First-principles data

Calculations on hexagonal CoZn (P6/mmm, No. 191) (spin-paired calculation) with PBE yield a lattice constant a of 4.859 Å, a lattice constant c of 4.164 Å, a density of 7.275 g/cm³ and a mean distance to the nearest neighbour of 2.456 Å. With PBE, we obtain for rhombohedral Mg6O7Zn (R-3m, No. 166) (under uniaxial strain of +1.6% in the [0001] direction) a lattice constant a of 3.006 Å, a lattice constant c of 52.45 Å, a density of 3.922 g/cm³, a mean distance to the nearest neighbour of 2.133 Å, a shortest distance from Mg to its first shell of neighbours of 2.118 Å and a longest distance from Mg to its first shell of neighbours of 2.136 Å.